Calculated properties

r2SCAN gives an added V atom in a-SiO2 (q = +3, ensemble mean over amorphous models, lowest-energy site in each) (remark: this method missed its lab check; a learned potential made the glass) a shortest V–X distance (X = any atom) of 1.89 Å.